HSE06 run on α-Al₂O₃ in R3̄c, complex formed by Si at the Al position and Ca at the Al position, charge +2, spin 1, about C1 symmetry, nucleus: O with 3 Al at 1.86 to 1.93 Å and 1 Ca at 2.14 Å, 2.15 Å from the atom with the most spin finished: isotropic ¹⁷O hyperfine coupling a = -32.2 MHz, axial ¹⁷O hyperfine coupling b (A∥ = a + 2b) = -31.8 MHz, quadrupole coupling eQVzz/h of ¹⁷O = -5.71 MHz, field-gradient asymmetry η = 0.31, net spin on the atom (in its Voronoi cell) = 0.378 electrons, net s spin on the atom (in its PAW sphere) = 0.010 electrons
r²SCAN run on an extra Re atom in amorphous Ta4N, relaxed from the largest voids, mean over sites (remark: this method missed its lab check; a learned potential made the glass; other atoms move most in some hops; single hops understate the barrier to diffusion) finished: barrier of the easiest single hop = 2.15 eV, solution energy at the easiest hop's saddle (against bulk Re) = 1.97 eV
r²SCAN run on GaN, complex formed by S at the N position and Be at the Ga position, charge 0, Cs symmetry, local vibrational mode: the 2nd highest of 5, in a phonon gap (remark: its lab check passed, but had no case like this) finished: isotope shift of the harmonic wavenumber (¹⁵N in place of ¹⁴N at an N 1.76 Å from the defect's Be) = -4.3 cm-1
PBEsol run on pristine Ir(111) slab, band of the C-C stretch of CH bonded to two C and Ir (mixed with the bend of CH bonded to two C and Ir; the higher in wavenumber of 2 such; one mode per cell) at the reacting site before the step C5H5* + H* → CpH (earlier: CpH dissociates at a bond to H), cell covering 1.0 square nanometres (remark: not checked against measurements) finished: infrared intensity (per cell, field normal to the surface) = 0.1 km/mol
HSE06 run on an O vacancy near the interface of Si2N2O on Si(001), 1.9 Å into the amorphous Si2N2O from interface 1, at a site bonded to 2 Si (remark: one site in one model; one charge is only metastable; this method missed its lab check; includes rebonding) finished: mass-weighted displacement ΔQ between the charge states (+2/0) = 6.2 amu^½ Å
HSE06 on r2SCAN geometries run on amorphous In-Zn oxide (In:Zn = 1:3), O atom (bonded to 1 In and 3 Zn; 2.66 Å from the defect) at an O vacancy with one H 3.9 Å away (charge -1; as H on metal; the missing O was bonded to 1 In and 3 Zn; the metals nearest to the vacant site are Zn at 1.5 Å, Zn at 1.7 Å, Zn at 1.8 Å, Zn at 2.6 Å and Zn at 2.9 Å) (remark: such values missed their lab check; a learned potential made the glass; metals trap two of the electrons, and in HSE06 such forms are almost never as stable as charge +1) finished: quadrupole coupling C_Q of ¹⁷O = -2.63 MHz
LC-ωPBE-D3(BJ)/SMD//B3LYP-D4 run on oxidation of the Ge–Si bond in the SiGe cluster model GeH(SiH₃)₂-SiH₃ by ClO⁻ in water, stepwise oxidative pathway, 1 M etchant, 3 added explicit waters (remark: this method missed its lab check; only the oxidant's O transfer was searched, and its Cl transfer may be much faster; ωB97M-V's barriers for Ge and SiGe are far above those from measured etch rates) finished: Gibbs energy barrier at 25 °C (largest rise from the reactants or any minimum reached first) = 70.9 kJ/mol, log10 of the Eyring rate per bond in s⁻¹ (25 °C, 1 mol/L of etchant) = 0.4
HSE06 run on O vacancy with added H and F near the interface of SiO2 on Si(001) (model 2), located in Si, interface 1 at a distance of 0.8 Å (remark: one site in one model; not checked against measurements) finished: passivation reaction energy (negative if exothermic) exchanging atoms with H2 molecules and F2 molecules (Fermi level at mid-gap of Si) = -3.57 eV, passivation reaction energy (negative if exothermic) from HF (Fermi level at mid-gap of Si) = -0.67 eV
HSE06 ΔSCF on r2SCAN geometries run on amorphous multicomponent oxide with In, Ga and Zn cations in a mole ratio of 1:3:6, O atom (neighbours Ga at 1.80 Å (which has 4 O), Zn at 1.89 Å (4 O), Zn at 1.95 Å (4 O)), defect-free quenched configuration #8 (remark: not checked against measurements; a learned potential made the glass) finished: core-level O 1s binding-energy shift (relative to its element's mean in the defect-free film) = -0.35 eV
B3LYP-D4/C-PCM with no outer waters run on aqueous [Ce(C6H5O7)(OH)(H2O)4], square antiprismatic, singlet, ligand bound by 1 alcohol O and 2 carboxyl O, protonated at carboxyl O; ligand, in any protonation state: citrate finished: highest harmonic wavenumber = 3840 cm-1
rev-vdW-DF2 run on clean rutile TiO₂ (110) surface, ordered monolayer of the thiol C10H5F17S (R-SH → RS* + H*, R = 1H,1H,2H,2H-perfluorodecyl, H* on a surface anion), surface density 2.61 molecules per nm², 1 in each cell (remark: sensitive to the slab's thickness) finished: number of gauche bonds in the tails = 0 per cell, mean number of bonds to the surface = 1 per molecule, bond length from the molecule's S to the surface's Ti = 2.42 Å
rev-vdW-DF2 run on α-cristobalite SiO2(101) with 4.9 single silanols per nm², band of the umbrella of CH3 bonded to Si (3 modes per cell) at the reacting site before the step O-SiMe3* + Si2Cl6 → O-Si(SiCl3)Cl2* + SiMe3Cl (earlier: SiMe3(NMe2) binds at O-H and loses NMe2 as HNMe2; SiCl3 = trichlorosilyl), 1.6 nm² cell (remark: not checked against measurements) finished: infrared intensity (per cell, field normal to the surface) = 17 km/mol
r²SCAN run on amorphous Ga-Zn mixed oxide with a molar Ga-to-Zn ratio of 1:1, Ga atom (bonded to 4 O at 1.80 to 1.86 Å), defect-free quenched configuration #6 (remark: such values missed their lab check; a learned potential made the glass) finished: quadrupole coupling C_Q of ⁷¹Ga = -10.5 MHz, field-gradient asymmetry η = 0.62
r²SCAN run on InAs in F-43m, under a constant hydrostatic tension of 2 GPa, in tension along [111], other stresses relaxed, stress and strain counted from the hydrostatic state finished: volume change (at 14.1% tensile strain) = 10.9 %, volume change (at 15% tensile strain) = 11.8 %, volume change (at 16.2% tensile strain) = 13.2 %, volume change (at 17.5% tensile strain) = 14.6 %
LC-ωPBE-D3(BJ)/SMD//B3LYP-D4 run on Si(OH)₂F–OSi(OH)₃ + H₃O⁺(aq) (Si–O acid hydrolysis, SiO₂ cluster model), microsolvated by 6 extra waters, 1 mol/L etchant, associative route (remark: this method missed its lab check; probably too high, as the hydronium must stay beside the bond) finished: Gibbs energy of the product complex relative to the separated reactants (25 °C) = 30.5 kJ/mol
harmonic transition-state theory on optB88-vdW//rev-vdW-DF2 run on elementary step CH₃CH₂CH₂* + * → CH₃CHCH₂* + H* on Mo₅Si₃(110) with Si termination (remark: the same calculation in rev-vdW-DF2 missed its lab check on barriers) finished: log10 of the forward rate constant in s⁻¹ (200 °C) = 1.4, log10 of the forward rate constant in s⁻¹ (300 °C) = 3.4, log10 of the forward rate constant in s⁻¹ (400 °C) = 4.8, log10 of the backward rate constant in s⁻¹ (300 °C, per site at unit coverages) = -0.1
PW6B95-D3(BJ)//ωB97X-D3(BJ) run on the gas-phase abstraction Si(CH3)4 + NH2 → Si(CH2)(CH3)3 + NH3 finished: reaction enthalpy at 298 K = -22.3 kJ/mol
ωB97X-D3(BJ) run on the transition state of the gas-phase protolysis RuCl4 + CH3CH(CH3)OH → Ru(CH3CH(CH3)O)Cl3 + HCl, singlet path finished: H-Cl distance (forming bond) = 1.51 Å, H-Cl Mayer bond order (forming bond) = 0.58
r2SCAN-D4/SMD//B3LYP-D4 run on the aqueous cleavage of the Ge-H bond of GeH2(SiH3)-H (a cluster model of SiGe) by F⁻ with NH4⁺, 3 further explicit waters, etchant at 1 mol/L, its parts already together, direct path with no adduct (remark: this method missed its lab check; the change with temperature is unreliable; ωB97M-V's barriers for Ge and SiGe are far above those from measured etch rates) finished: log10 of the Eyring rate per bond in s⁻¹ (80 °C, 1 mol/L of preassociated etchant) = -7.5
r²SCAN run on interstitial-O-containing asymmetric Σ27 GB in bcc W, planes (1 4̄ 1)/(1̄1 4̄ 5), misorientation angle 35.4°, MLIP stability rank 63/88 (rank 1 most stable), solute coverage 0.78 atoms/nm² (remark: not checked against measurements) finished: segregation energy from its most stable site in bulk W (negative if bound) = -0.83 eV
rev-vdW-DF2 run on InGaZnO₄ (amorphous, surface OH: 6.9 nm⁻²), band of the Ti-O stretch of O bonded to Ga and Ti (one mode per cell) at the reacting site after the step O-H* + TiCl4 → O-TiCl3* + HCl, cell covering 1.2 square nanometres (remark: one small patch, and a learned potential made the glass; the product may have lower forms) finished: mean length of the stretching bonds = 1.730 Å
HSE06 ΔSCF on r2SCAN geometries run on amorphous Ga-Zn mixed oxide with a molar Ga-to-Zn ratio of 1:5, O atom (neighbours Ga at 1.88 Å (which has 4 O), Zn at 1.95 Å (4 O), Zn at 1.99 Å (4 O), Zn at 2.24 Å (5 O); 2.49 Å from the defect) at an O vacancy with one H 2.4 Å away (charge -1; as H on metal; the missing O was bonded to 4 Zn; the metals nearest to the vacant site are Zn at 1.6 Å, Zn at 1.6 Å, Zn at 1.8 Å, Zn at 2.3 Å and Zn at 3.2 Å) (remark: not checked against measurements; a learned potential made the glass; the structure isn't a minimum in HSE06; it may ionize in a larger cell; metals trap two of the electrons, and in HSE06 such forms are almost never as stable as charge +1; without the cell's charged background, about 0.2 eV higher per unit of positive charge) finished: core-level O 1s binding-energy shift (relative to its element's mean in the defect-free film) = 0.15 eV
PW6B95-D3(BJ)//ωB97X-D3(BJ) run on gas-phase reaction WF6 + Si(OH)(OSiH3)3 → W(OH)F5 + SiF(OSiH3)3, second reactant: a molecular model of a lone silanol; surface modeled: silica (remark: not checked against measurements) finished: reaction enthalpy at 298 K = -27.3 kJ/mol
DD-PBE0 run on nitrogen incorporated in place of oxygen in an amorphous Ga-Zn-O network (Ga-to-Zn ratio of 2 to 1), averaged over sites, Fermi level at EC, chemical potentials from ½N₂ and ½O₂ (remark: a learned potential made the glass; not checked against measurements, and a related check on crystals missed; a single hole may be bound too weakly) finished: formation energy (charge 0) = 4.62 eV
r2SCAN on HSE06 geometries run on monoclinic HfO₂ in P2₁/c, Pd at the Hf position, charge +2, spin 1, about C1 symmetry, nucleus: O with 1 Pd at 2.10 Å and 3 Hf at 2.20 to 2.46 Å, 3.14 Å from the atom with the most spin (remark: in a test radical the isotropic part was over 25% off the all-electron value) finished: isotropic ¹⁷O hyperfine coupling a = -7.11 MHz, axial ¹⁷O hyperfine coupling b (A∥ = a + 2b) = -4.96 MHz
rev-vdW-DF2 run on pristine Mo(110) slab, band of the C-C stretch of CH bonded to two C, Mo and Pt (mixed with the bend of CH bonded to two C and three Mo; the higher in wavenumber of 2 such; one mode per cell) at the reacting site after the step Pt(MeCp)Me3 → Pt(MeCp)Me2* + Me*, cell covering 1.1 square nanometres (remark: such values missed their lab check in r2SCAN+rVV10; other bonds also changed, which the equation doesn't show; the product may have lower forms) finished: harmonic wavenumber = 841 cm-1
ωB97X-D3(BJ) run on gaseous Mg(tBu)2⁺, doublet, cation of: bis(tert-butyl)magnesium finished: shortest Mg-C distance (center to ligand) = 2.116 Å, longest Mg-C distance (center to ligand) = 2.265 Å, C-Mg-C angle = 178 degrees
r²SCAN run on bixbyite In₂O₃ in Ia3̄, N at the O position, charge +3, C1 symmetry, local vibrational mode: the only one, mainly a stretch of O-N (remark: its lab check passed, but had no case like this) finished: isotope shift of the harmonic wavenumber (¹⁵N in place of ¹⁴N at the defect's N) = -24.2 cm-1, isotope shift of the harmonic wavenumber (¹⁸O in place of ¹⁶O at an O 1.27 Å from the defect's N) = -35.8 cm-1
r2SCAN on HSE06 geometries run on β-Ga2O3 in C2/m, Ca on Ga's site next to a vacancy of Ga, charge -1, spin 1/2, on the Ga site with 4 O at a mean 1.84 Å and the Ga site with 6 O at a mean 2.00 Å, about C1 symmetry finished: net spin on all the Ca atoms = 0.00 electrons, net spin on all the Ga atoms = 0.00 electrons, net spin on all the O atoms = 1.00 electrons
r2SCAN-D4/SMD//B3LYP-D4 run on aqueous cleavage of the Si-Sb bond of SiF3-SbH2 (a cluster model of antimony-doped silicon) by F⁻, microsolvated by 3 extra waters, 1 mol/L etchant, associative route (remark: this method missed its lab check; rough, as its top isn't a saddle) finished: Gibbs energy barrier at 25 °C (largest rise from the reactants or any minimum reached first) = 32.1 kJ/mol, log10 of the Eyring rate per bond in s⁻¹ (25 °C, 1 mol/L of etchant) = 7.2
r2SCAN+rVV10 run on vacancy-compensated Gd-doped Pca2₁ HfO₂, Gd on 12.5% of cation sites and vacancies on 3.12% of O sites, (111) film, in-plane biaxial strain +2%, a single quasi-random Hf₂₈Gd₄O₆₂ configuration, best (lowest) unconstrained path found for reversing P in 32 f.u. (remark: not checked against measurements) finished: switching barrier = 39.0 meV per formula unit
binary-encounter-Bethe (BEB) theory on Hartree-Fock orbitals with an ωB97M-V threshold run on gaseous Sn(SiH3)2, name: bis(silyl)tin (remark: this method missed its lab check) finished: peak total electron-impact ionization cross section = 14.1 Å²